Calculations on Cs single atom on free-standing 1H-phase MoS2 monolayer with one Re dopant occupying one Mo site (at the saddle point for penetration through the sheet) with r2SCAN+rVV10 yield a r_min(Cs–Mo) of 2.88 angstrom and a deformation energy of the sheet of 9.24 eV.